DFT results

- hexagonal tungsten carbide (space group P-6m2), under biaxial strain of -1.5% in the (11-20) plane: hybrid DFT (HSE06) lowest optical phonon at the zone centre (negative if imaginary) 635.9 cm⁻¹
- MgLuNS (space group P4/mmm): PET-OMat-S+D3(BJ) (machine-learned potential) lowest optical phonon at the zone centre (negative if imaginary) -232.3 cm⁻¹
- cubic HfFeIrIn (space group F-43m), under biaxial strain of -2.4% in the (110) plane: PET-MAD-S 1.6 (machine-learned potential) lowest optical phonon at the zone centre (negative if imaginary) 163.0 cm⁻¹
- orthorhombic Ti4Co3Cu (space group Pmmm), +3% [100]/[010] shear strain: PET-OMat-S (machine-learned potential) lowest optical phonon at the zone centre (negative if imaginary) -30.09 cm⁻¹
- cubic ZnRh2In (space group Fm-3m), in the FeRh2In lattice: DFT (r2SCAN) lowest optical phonon at the zone centre (negative if imaginary) 170.4 cm⁻¹
- trigonal Li2Nb2Se3O (space group P3m1): DFT (r2SCAN) lowest optical phonon at the zone centre (negative if imaginary) -78.65 cm⁻¹
- InAl5P6 (space group R3): GFN1-xTB (tight binding) lowest optical phonon at the zone centre (negative if imaginary) 73.40 cm⁻¹
- trigonal Pb2BO3Br (space group P321): PET-OMAD-S (machine-learned potential) lowest optical phonon at the zone centre (negative if imaginary) 59.07 cm⁻¹, mean lattice thermal conductivity at 300 K 0.564 W/(m K), lattice thermal conductivity across the c axis at 300 K 0.653 W/(m K), lattice thermal conductivity along the c axis at 300 K 0.385 W/(m K), mean lattice thermal conductivity at 300 K with a single isotope of each element 0.565 W/(m K)